Calculated properties

Measurements on HfFe2 (MgCu2 type, Fd-3m) find a saturation moment per atom of 0.973 μB. Calculations on C14 HfFe$_{2}$ (space group #194) with LDA (VWN) yield a net moment of 0.91 μB per atom. Calculations on ordered In$_{0.25}$Ga$_{0.75}$S (space group #156) ((0001) in-plane biaxial strain of +1%) with vdW-DF-cx yield a hole mass (harmonic mean over directions) of 0.385 m_e. Calculations on Co1 Ga12 Lu4 (space group #229) with PBE yield a volume of 18.0 Å³ per atom. Calculations on Hf1 O8 Ti2 Zr1 (space group #21) (+0.8% strain applied along the [001] axis) with MACE-MPA-0 (machine-learned potential) yield a volume of 13.2 Å³ per atom. Calculations on rhombohedral germanium(II) telluride with optB88-vdW yield a calculated smallest direct gap of 0.835 eV. With HSE06, we obtain for Hf1 K1 La1 O6 Ti1 (space group #216) (pressure: 12 GPa) a calculated band gap of 4.04 eV. With TPSS, we obtain for Hf3 N8 Si3 (space group #146) a calculated smallest direct gap of 2.826 eV. Calculations on SnNF (space group F-43m) with GW (G₀W₀@LDA) yield a calculated smallest direct gap of 1.037 eV. Calculations on Cd1 Ge1 Pb1 Se4 (space group #82) with PBE0@PBE yield a calculated smallest direct gap of 3.152 eV. With r²SCAN, we obtain for As2 Ga3 P1 (space group #119) a volume of 21.9 Å³ per atom. Calculations on ScGaAlN3 (space group P3m1) with PET-OMat-S (machine-learned potential) yield an elastic constant C44 of 46.89 GPa. With r2SCAN+rVV10, we obtain for ordered AlSe$_{0.5}$S$_{0.5}$ (space group #160) (pressure: 4.5 GPa) a mean electron mass of 0.42 electron masses.